We ran PBEsol on Ba3Sc2S6 (I4/mmm) (constrained to the Ba3Y2S6 lattice) and found that its computed minimum direct energy gap is 1.315 eV.